According to r2SCAN, Mg₃BeGa₅ in P6̄2m, No. 189 has an atomic volume of 17.0 Å^3/atom.
According to r2SCAN, the Al₃ReO₆(101̄7) surface in R3̄, No. 148 has a specific surface energy of 1.61 J/m^2.
At the optB86b-vdW level, ThBi in P4/nmm, No. 129 shows a calculated density of 11.00 g/cm^3, an energy above the lowest-energy combination of other phases of 55 meV/atom and a density of states at the Fermi level of 0.76 per eV per atom.
At the r²SCAN+rVV10 level, Ge₂TeSe in R3m, No. 160 shows a calculated density of 5.84 g/cm^3, an energy above the lowest-energy combination of other phases of 53 meV/atom and a cohesive energy of the solid of 3.43 eV atom⁻¹.
At the r²SCAN+rVV10 level, NaC in Immm, No. 71 shows a total magnetic moment per atom of 0.00 μB/atom.
According to r2SCAN, CuVMoO₅(TeO₃) in P2₁/c, No. 14 has an enthalpy of formation of -1.71 eV atom⁻¹.
According to G₀W₀@r²SCAN, before the exciton, Na₃SbO in Cmc2₁, No. 36 has a computed G0W0 band gap without excitonic effects of 2.00 eV.
At the r2SCAN level, Re₃B₄ in P6₃/mmc, No. 194 shows a calculated density of 14.40 g/cm^3, an energy above the lowest-energy combination of other phases of 70 meV/atom, a cohesive energy of the solid of 7.11 eV atom⁻¹ and a density of states at the Fermi level of 0.34 per eV per atom.
According to r2SCAN, Th5Be4Ga2Si5 in P-6m2 has a calculated density of 7.70 g/cm^3, an energy above the lowest-energy combination of other phases of 42 meV/atom, a cohesive energy of the solid of 5.23 eV atom⁻¹ and a density of states at the Fermi level of 0.21 per eV per atom.
At the r2SCAN level, Th₂AlC in Pmma, No. 51 (spin polarization neglected) shows a calculated density of 8.73 g/cm^3, a cohesive energy of the solid of 6.06 eV atom⁻¹ and a density of states at the Fermi level of 0.656 per eV per atom.
According to PBEsol, KScO₂ in R3̄m, No. 166 has an enthalpy of formation of -2.84 eV atom⁻¹.
According to r2SCAN, CsSc3O5 in R32 has an atomic volume of 14.2 Å^3/atom.
According to r2SCAN, SrCaBiTaO₆ in R3, No. 146 has an enthalpy of formation of -2.79 eV atom⁻¹.
According to r2SCAN, the Ba₃SrRu₂O₉(0001) surface in P6₃/mmc, No. 194 (remark: perhaps lowered by a distortion) has a specific surface energy of 0.88 J/m^2.
According to r2SCAN, the FeV₃N₄(202̄3) surface in P6₃/mmc, No. 194 has a specific surface energy of 2.66 J/m^2.
According to r2SCAN, Ni₃IrGe₄ in P2₁/m, No. 11 has a calculated density of 9.83 g/cm^3, an energy above the lowest-energy combination of other phases of 5 meV/atom, a cohesive energy of the solid of 4.87 eV atom⁻¹ and a density of states at the Fermi level of 0.33 per eV per atom.
At the r2SCAN level, La₃SnN in P6₃/mmc, No. 194 shows an enthalpy of formation of -1.13 eV atom⁻¹.
According to r2SCAN, ZnBeTe₂ in P4̄m2, No. 115 has an atomic volume of 25.5 Å^3/atom.
At the r2SCAN level, the RhGe(011) surface in Pnma, No. 62 (slab: large) shows a meta-GGA (r2SCAN) adsorption energy for *H of -0.41 eV.
According to r2SCAN, Ni₁₁B₈ in Pbam, No. 55 has a calculated density of 7.67 g/cm^3, a cohesive energy of the solid of 5.51 eV atom⁻¹ and a density of states at the Fermi level of 0.392 per eV per atom.
According to r2SCAN, Pt₂CuSi₂ in P3̄m1, No. 164 has an atomic volume of 15.0 Å^3/atom.
At the r²SCAN+rVV10 level, the P₂O₃(013̄) surface in P1̄, No. 2 shows a specific surface energy of 0.86 J/m^2.
At the r²SCAN+rVV10 level, CaSiS3 in C2/c shows a calculated density of 2.42 g/cm^3, an energy above the lowest-energy combination of other phases of 60 meV/atom and a cohesive energy of the solid of 4.66 eV atom⁻¹.
At the r2SCAN level, RuIrSb₂Te₂ in P2₁/c, No. 14 shows a total magnetic moment per atom of 0.00 μB/atom.